Calculated properties

LDA predicts that GaHg2AgS2Se2 (#8) (remark: doubtful: it includes the strain energy of another functional's geometry) has an energy of formation of -0.29 eV per atom. PBEsol predicts that Ba2HfBiO6 (C2/m) has an energy of formation of -2.59 eV per atom. PET-OMat-S (machine-learned potential) predicts that Zn10PtNi (#44) has an energy of formation of -0.19 eV per atom. r²SCAN predicts that Co2ZrAs2 (#164) has an energy of formation of -0.56 eV per atom. r²SCAN gives Sc5Ga2C3 (R-3m) (remark: doubtful: it includes the strain energy of another functional's geometry) an energy of formation of -0.59 eV per atom. r²SCAN gives InCd2SrGe (#107) an energy of formation of -0.39 eV per atom. SevenNet-l3i5 (machine-learned potential) predicts that Pt8Co3 (#12) has an energy of formation of -0.07 eV per atom. HSE06 gives AuCsS (#63) an energy of formation of -0.85 eV per atom. rev-vdW-DF2 predicts that Ru4TiGe3 (#139) has an energy of formation of -0.35 eV per atom. TPSS gives PbZrMg2O6 (#146) an energy of formation of -2.44 eV per atom. AM05 gives Rh5GaP (P4/mmm) an energy of formation of -0.41 eV per atom. MACE-MPA-0 (machine-learned potential) gives InGa3As3Bi (#160) an energy of formation of -0.17 eV per atom. PBEsol gives Li3VO4 (P2/c) an energy of formation of -2.37 eV per atom. rev-vdW-DF2 predicts that PtSnHfS6 (#156) has an energy of formation of -0.90 eV per atom. MACE-MPA-0 (machine-learned potential) predicts that Ni3Pt3Hf2 (#47) has an energy of formation of -0.84 eV per atom. r²SCAN predicts that Ag8Si (#139) has an energy of formation of 0.10 eV per atom.